Computed values

Task: estimate the r²SCAN on r²SCAN+rVV10 geometries result for a surface Ru atom (bonded to O and 9 Ru, and to Mo of the adsorbate; 1.2 Å below the adsorbate-free surface's top heavy atom; one of 3 alike) beside reacted MoCl5 (split into Cl4Mo (on Ru) and Cl (on Ru)) on O-precovered Ru(0001) (0.25 ML, hcp sites, 2×2) (surface coverage 0.99 nm⁻²) (remark: other products may be lower).
Answer: Bader charge of Ru (ground state) 0.23 e, Bader charge of Ru (with the core hole, counting its charge) -0.10 e and range of the initial-state Ru 3d5/2 shifts over the like atoms (highest less lowest) 0.10 eV